Task: estimate the r2SCAN result for titanium selenide (Ti₈Se₃) in C2/m, no. 12.
Answer: worst-axis resistivity scaling figure of merit ρ0 × λ 98.2 ×10⁻¹⁶ Ω m²

Task: estimate the r2SCAN result for Pd5Cu2In in I4/mmm.
Answer: worst-axis resistivity scaling figure of merit ρ0 × λ 12.0 ×10⁻¹⁶ Ω m²

Q: What does r2SCAN give for lanthanum ruthenium gallium germanide (La₃RuGa₃Ge₂) in P6̄2m, no. 189?
A: The worst-axis resistivity scaling figure of merit ρ0 × λ is 37.4 ×10⁻¹⁶ Ω m².

Task: estimate the r²SCAN+rVV10 result for lanthanum yttrium telluride (LaYTe₂) in R3̄m, no. 166.
Answer: worst-axis resistivity scaling figure of merit ρ0 × λ 14.9 ×10⁻¹⁶ Ω m²

Q: What does r2SCAN give for EuYRh2B2N2 in P4mm?
A: The worst-axis resistivity scaling figure of merit ρ0 × λ is 30.7 ×10⁻¹⁶ Ω m² and the spin polarisation of the current is -40 %.

Task: estimate the r2SCAN result for scandium palladium selenide (ScPd₅Se) in P4/mmm, no. 123.
Answer: worst-axis resistivity scaling figure of merit ρ0 × λ 25.0 ×10⁻¹⁶ Ω m²

Task: estimate the r2SCAN result for the Ba-Au-In compound BaAuIn₆ in P4/mmm, no. 123.
Answer: worst-axis resistivity scaling figure of merit ρ0 × λ 34.3 ×10⁻¹⁶ Ω m²

Task: estimate the r2SCAN result for europium iridium germanide (EuIr₂Ge₂) in I4/mmm, no. 139.
Answer: worst-axis resistivity scaling figure of merit ρ0 × λ 23.6 ×10⁻¹⁶ Ω m² and spin polarisation of the current -13 %

Q: What does r2SCAN give for Sc3Zr5 in Cmmm?
A: The worst-axis resistivity scaling figure of merit ρ0 × λ is 15.1 ×10⁻¹⁶ Ω m².

Task: estimate the r²SCAN+rVV10 result for calcium silver nitride (Ca₅Ag₂N₂) in C2/m, no. 12.
Answer: worst-axis resistivity scaling figure of merit ρ0 × λ 59.4 ×10⁻¹⁶ Ω m²

Task: estimate the r2SCAN result for the Ca-Ag compound Ca₅Ag in Pnma, no. 62.
Answer: worst-axis resistivity scaling figure of merit ρ0 × λ 25.4 ×10⁻¹⁶ Ω m²

Q: What does r2SCAN give for rhodium gallium germanide (RhGa₂Ge) in Cmcm, no. 63?
A: The worst-axis resistivity scaling figure of merit ρ0 × λ is 41.6 ×10⁻¹⁶ Ω m².

Task: estimate the r2SCAN result for the Mg-Pd-In compound MgPd₃In₂ in P3̄m1, no. 164.
Answer: worst-axis resistivity scaling figure of merit ρ0 × λ 9.52 ×10⁻¹⁶ Ω m²

Task: estimate the r2SCAN result for niobium iron boride (Nb₇Fe₃B₈) in P6/mmm, no. 191.
Answer: worst-axis resistivity scaling figure of merit ρ0 × λ 25.4 ×10⁻¹⁶ Ω m² and spin polarisation of the current -9 %

Q: What does r2SCAN give for the Sc-Zr-Ni compound Sc₂ZrNi₉ in P6₃/mmc, no. 194?
A: The worst-axis resistivity scaling figure of merit ρ0 × λ is 15.1 ×10⁻¹⁶ Ω m² and the spin polarisation of the current is -6 %.

Task: estimate the r2SCAN result for zirconium tantalum sulfide (ZrTa₄S₈) in P6₃/mmc, no. 194.
Answer: worst-axis resistivity scaling figure of merit ρ0 × λ 486 ×10⁻¹⁶ Ω m²

Task: estimate the r2SCAN result for barium strontium gallium silicide (BaSr₂Ga₂Si₂) in Immm, no. 71.
Answer: worst-axis resistivity scaling figure of merit ρ0 × λ 302 ×10⁻¹⁶ Ω m²

Task: estimate the r2SCAN result for the La-Pd-Au compound La₂Pd₆Au in P3̄m1, no. 164.
Answer: worst-axis resistivity scaling figure of merit ρ0 × λ 47.9 ×10⁻¹⁶ Ω m²

Task: estimate the r2SCAN result for the Zr-Ru-Cu compound Zr₃RuCu₂ in P4/mmm, no. 123.
Answer: worst-axis resistivity scaling figure of merit ρ0 × λ 35.3 ×10⁻¹⁶ Ω m² and spin polarisation of the current -25 %

Task: estimate the r2SCAN result for the La-Au-Zn compound La₂Au₅Zn₅ in Pmmm, no. 47.
Answer: worst-axis resistivity scaling figure of merit ρ0 × λ 16.5 ×10⁻¹⁶ Ω m²

Task: estimate the r2SCAN result for zirconium niobium silicide (ZrNb₂Si) in Cmcm, no. 63.
Answer: worst-axis resistivity scaling figure of merit ρ0 × λ 22.3 ×10⁻¹⁶ Ω m²

Q: What does r2SCAN give for yttrium hafnium cobalt telluride (Y₃Hf₃CoTe₂) in P6̄2m, no. 189?
A: The worst-axis resistivity scaling figure of merit ρ0 × λ is 57.4 ×10⁻¹⁶ Ω m².

Q: What does r2SCAN give for the Sr-Pt-Zn-In compound Sr₂Pt₃Zn₄In in P4̄m2, no. 115?
A: The worst-axis resistivity scaling figure of merit ρ0 × λ is 30.4 ×10⁻¹⁶ Ω m².

Task: estimate the r2SCAN result for the Ta-V-Ru compound Ta₂VRu in P4/mmm, no. 123.
Answer: worst-axis resistivity scaling figure of merit ρ0 × λ 11.9 ×10⁻¹⁶ Ω m²